orthorhombic CMo₂N₄SiTa₄ (space group Imm2) / DFT-PBE (remark: doubtful: the cell and its end members may not have kept one structure) / ΔE_mix vs. Amm2 Ta₂MoCN₂ and Amm2 Ta₂MoSiN₂ 157.4 meV atom⁻¹